zirconium titanium boride ZrTiB (Cm) by optB88-vdW (remark: doubtful: it includes the strain energy of another functional's geometry) => energy of mixing from Zr2B and Ti2B in the C2/m structure 49.91 meV/atom